DFT results

When Ca3La2Mg4 (space group P-3m1) is calculated with DFT (r2SCAN), the elastic constant C11 is 56.9 GPa, the elastic constant C12 is 16.6 GPa, the elastic constant C13 is 11.7 GPa, the elastic constant C33 is 57.2 GPa, the elastic constant C44 is 13.5 GPa and the elastic constant C14 is -9.7 GPa.
We ran DFT (r2SCAN) on Pt5Rh3 (space group #123) and found that its elastic constant C11 is 415 GPa, its elastic constant C12 is 159 GPa, its elastic constant C13 is 204 GPa, its elastic constant C33 is 345 GPa, its elastic constant C44 is 119 GPa and its elastic constant C66 is 78.5 GPa.